crystal  space group  case  theory  remark  result
zinc-blende GaAs  F-43m  N on As's site next to a vacancy of Ga, charge -3  r2SCAN meta-GGA  such values missed their lab check; one k-point can split like atoms by about 0.3 eV  initial-state As 3d binding-energy shift from the perfect crystal (mean over 3 atoms 3.0 Å from the defect's centre) -1.33 eV; initial-state As 3d binding-energy shift from the perfect crystal (one atom 4.0 Å from the defect's centre) -0.63 eV; initial-state As 3d binding-energy shift from the perfect crystal (mean over 3 atoms 4.8 Å from the defect's centre) -0.63 eV
CuAu-I ordered InGaAs2  -  Ga vacancy (V_Ga), alternating In and Ga (001) planes (real alloy largely random), charge state -3  r2SCAN meta-GGA  such values missed their lab check; one k-point can split like atoms by about 0.3 eV  initial-state As 3d binding-energy shift from the perfect crystal (mean over 4 atoms 2.2 Å from the defect's centre) -1.15 eV